Compound & Space group & Case & Method & Volume per atom [Å3/atom] \\
\hline
CuMn2NbO6 & R3 & - & HSE06 & 11.1 \\
AuCu3Pd & #8 & pressure: 8 GPa & EAM (force field) & 12.8 \\